Q: What does DFT-LDA give for Mg-substituted wurtzite ZnS (4.17% cation-site substitution) (stress-free, one quasi-random Zn46Mg2S48 cell) (remark: not checked against measurements)?
A: The static permittivity perpendicular to c (at fixed strain) is 8.41, the static permittivity along c (at fixed strain) is 8.91, the optical permittivity perpendicular to c is 5.99 and the optical permittivity along c is 6.12.